Calculated properties

[r²SCAN + harmonic transition-state theory] Ge dangling bond back-bonded to three Ge atoms near the GeO2/Ge(001) interface, 0.9 Å into the Ge from interface 1, total charge 0, reaction: Ge-H → bare Ge + H in a nearby bond (remark: one path at one site in one model; only H's modes are counted; no tunnelling; not checked against measurements): factor by which the forward reaction is faster with hydrogen than with deuterium at 125 °C = 1.8, factor by which the forward reaction is faster with hydrogen than with deuterium at 400 °C = 1.6, KIE (kH/kD) of the reverse reaction at 125 °C = 1.5, KIE (kH/kD) of the reverse reaction at 400 °C = 1.4